Calculated properties

With r²SCAN, we obtain for Fe substituting for Ru (site 1 of 7) in Ru11Pt (space group Pmm2) (9.09% Fe) an average DOS within approximately ±0.4 eV of the Fermi level of 0.868 states/eV per atom, a spin polarization P close to the Fermi level of 4.32 %, a net μ_spin per cell of 2.564 μ_B and a highest spin moment of any atom of 2.985 μ_B.